Computed values

| crystal | symmetry | case | experiment | functional | remark | result |
|---|---|---|---|---|---|---|
| orthorhombic BaFeH7Na | C2221 | - | - | DFT (r2SCAN) | - | volume per atom 11 Å3/atom |
| KAuS2 | C2/m | gap: HSE06, wavelength: 589, thickness: 500 | - | r2SCAN with spin-orbit coupling, by independent particles and with the shift to HSE06's gap, at 589 nm | - | refractive index n at 589 nm with SOC (below the direct band gap) 2.66; SOC-included birefringence at 589 nm (if the photon energy is less than the direct gap) 1.406 |
| Mg3NiPt2Sn3 | P3m1 | - | - | r2SCAN, for the best-conducting or the mean polarisation | above a zero of ε1 at 2.99 eV that is too damped to count | lowest plasmon energy for the most conductive or the average polarisation 14.65 eV |
| cubic CaCu4In | F-43m | - | - | DFT (r2SCAN) | - | volume per atom 15 Å3/atom |
| tetragonal Ca2HgN2 | I4/mmm | - | - | r2SCAN+rVV10 | - | formation energy -0.7 eV atom⁻¹ |
| monoclinic wolframite scandium orthoniobate | - | - | - | r2SCAN+rVV10 | - | static relative permittivity 25 |
| corundum-type chromic oxide | - | - | - | r2SCAN+U | - | electron effective mass m* 2.86 mₑ |
| C15 Fe2Hf | - | - | saturation moment per atom = 0.973 μB (MgCu2 type) | DFT (r2SCAN) | - | magnetization M 1.2 μB/atom |